DFT results

Within PET-OMAD-S (machine-learned potential), YWN3 (Ama2) is found to have a formation energy of -1.10 eV per atom.
LiIrGa₂ (Fm3̄m) was studied in DFT (LDA), where its formation energy equals -0.52 eV per atom.
Within DFT (r2SCAN), Nb₆Mn₄CoPd (I4/mmm) is found to have a formation energy of 0.05 eV per atom.
Within r²SCAN+D3(BJ), Ti₃Mo₃AgAl (R3) is found to have a formation energy of -0.08 eV per atom.
Within DFT (r2SCAN), Cd4Bi (P-3m1) is found to have a formation energy of 0.10 eV per atom.
Within hybrid DFT (HSE06), Ir₃Cu (R3̄m) (remark: doubtful: it includes the strain energy of another functional's geometry) is found to have a formation energy of 0.07 eV per atom.
Within r²SCAN-L, TaNi₄ (I4/m) is found to have a formation energy of -0.23 eV per atom.
AlGeSb (R3̄m) was studied in DFT (r2SCAN), where its formation energy equals -0.02 eV per atom.